DFT results

Formula & Case & Theory & Remark & Result \\
\hline
w-Zn$_{0.67}$Mg$_{0.33}$O with 4.17% Se on the anion sublattice & zero stress, one Zn$_{32}$Mg$_{16}$O$_{46}$Se$_2$ special quasirandom structure (SQS) & r2SCAN meta-GGA & not checked against measurements & static relative permittivity ε$_r$ normal to c at constant strain 7.67; clamped static relative permittivity along the c axis 8.85 \\
vacant Ga site near the interface of pseudomorphic Al$_{0.5}$Ga$_{0.5}$N on GaN(0001) & interface 1: Ga-polar GaN(0001) against Al$_{0.5}$Ga$_{0.5}$N, site 3.6 Å into GaN with 4 N neighbours & HSE06 hybrid DFT & one site in one model; the defect moves or rebonds away from this site & net spin moment of the cell at charge +2 1 μB; shortest N-N distance across the vacancy in charge state +2 1.43 angstrom; Hirshfeld spin population of the most spin-polarized atom, N, charge state +2 0.42 μB \\
ZnGaInO$_4$ & knocked-on oxygen atom, layered, Ga/Zn-ordered structure, axes b < a < c, bonded to 3 In and 1 Zn, 182-atom cell at 0 K, kicked about 3° off [010], 43° from pointing at a bonded neighbour, on a line that passes 0.2 Å from the O atom 3.3 Å ahead, one trajectory after a recoil of 14.3 eV & r2SCAN molecular dynamics & may be off, as a trajectory didn't conserve energy well & kinetic energy of the primary knock-on atom at 2.57 fs 13.70 eV; kinetic energy of the primary knock-on atom at 4.29 fs 12.62 eV; kinetic energy of the primary knock-on atom at 6.02 fs 11.10 eV; kinetic energy of the primary knock-on atom at 8.77 fs 9.11 eV; kinetic energy of the primary knock-on atom at 12.86 fs 8.44 eV; kinetic energy of the primary knock-on atom at 18.41 fs 6.68 eV \\
AlH(acac) adsorbed on Al/Cu-terminated θ-CuAl2(101) & acac: acetylacetonate & rev-vdW-DF2 & - & sum of net atomic Bader charges over the adsorbate -1.01 e; change in work function due to adsorption of one adsorbate per 1.41 nm² -0.34 eV; wavenumber of the stiffest harmonic adsorbate mode 3064 1/cm \\
pristine TiN(100) & C atom (in C6H18N3Sn; bonded to 3 H and N; one of 6 alike) of the adsorbed product of the step Sn(NMe2)4 → Sn(NMe2)3* + NMe2*, adsorbed at a surface density of 0.86 × 10¹⁴ per cm² & PBEsol ΔSCF on r2SCAN+rVV10 geometries & its lab check passed, but had no case like this; the product may have lower forms; the hole is probably overscreened in this small cell & C 1s core-level binding energy relative to E$_F$ (calibrated against one experimental peak) 286.15 eV \\
chlorine-doped cubic ZnS (space group F-43m), 6.25% S-site substitution, 1.6×10²¹ cm⁻³ & neutral dopants in a periodic supercell, undoped r2SCAN lattice parameters, without SOC & HSE06 on r2SCAN geometries & not checked against measurements & E$_F$ − E$_C$ (rigid-band approximation, undoped host at the same electron concentration) 1.219 eV; rigid-band DOS at E$_F$ of the host at the same n-type carrier concentration 6.5e+21 per eV per cm³ \\
dimer-reconstructed Si(100)-(2×1) surface with each dimer atom capped by one Br & etch step (*Si)2(*SiBr)SiBr + Cl(g) → (*Si)2SiBrCl + *SiBr• (Cl• breaking the Si-Si dimer bond), simulation cell with a 1.18 nm² cross-section parallel to the surface & r2SCAN+rVV10 & not checked against measurements; without the halogen atom's spin-orbit coupling & E$_{ads}$ before reaction (negative = bound) -0.47 eV; reaction energy with the separated reactants as the zero of energy -1.10 eV; reaction energy relative to the separated reactants, at the most favorable site found -1.26 eV \\
(101) surface of α-cristobalite SiO$_2$ with 4.9 Q³ silanols/nm² & loss peak (mostly the O-H stretch of weakly hydrogen-bonded OH bonded to Si) in the infrared difference spectrum (after less before, reacting groups only, field normal to the surface, 20 cm-1 line width) of the step O-MoOCl3* + H2S → O-MoOCl2(SH)* + HCl (earlier: MoOCl4 binds at O-H and loses Cl as HCl), cell covering 1.6 square nanometres & r2SCAN+rVV10 & not checked against measurements; the product may have lower forms & equivalent single-line IR intensity of the bleach (peak-height basis, per cell) 33 km/mol \\